According to learned potential, on a structure that it relaxed and DFT didn't, a (20-21)-oriented Ga4LaPt6 surface [P-6m2] has a ΔE_H* (MLFF energy and relaxation, not DFT-relaxed) of -0.67 eV, a MLIP adsorption energy of OH at the MLIP-relaxed geometry, without DFT relaxation of -0.79 eV and a MLIP adsorption energy of H relative to that of OH (MLIP-relaxed structure, no DFT relaxation) of 0.12 eV.